Crystal	Symmetry	System	Theory	Remark	Effective activation energy at 300 °C of diffusion by the Au vacancy, formation plus migration (across (100)) [eV]	Effective activation energy at 300 °C of diffusion by the Al antisite-vacancy pair, formation plus migration (across (100)) [eV]	Effective activation energy at 300 °C of diffusion by the Au antisite-vacancy pair, formation plus migration (across (100)) [eV]	Effective activation energy at 300 °C of diffusion by the divacancy, formation plus migration (across (100)) [eV]	Effective activation energy at 300 °C of diffusion by the Al interstitial, formation plus migration (across (100)) [eV]
AlAu	P2<sub>1</sub>/m	0.2 at.% excess Au, monoclinic angle β = 92°	PBEsol + dilute-defect thermodynamics	the same calculation in r2SCAN missed its lab check on diffusion in compounds; a lower path may exist	2.72	4.55	1.34	2.52	2.97